gas-phase reaction CH2CCHNH2 → CHCCHNH2 + H / a collision-limit estimate on ωB97M-V//PBE0-D3(BJ) with Lindemann falloff (remark: not checked against measurements) / log10 of the upper limit to the rate constant in s⁻¹ at 300 °C in 100 Pa of N₂ -15.3
gas-phase reaction Zn(C2H5)2 → Zn(C2H5) + C2H5 / a collision-limit estimate on ωB97M-V//PBE0-D3(BJ) with Lindemann falloff (remark: not checked against measurements) / log10 of the upper limit to the rate constant in s⁻¹ at 300 °C in 100 Pa of N₂ -5.6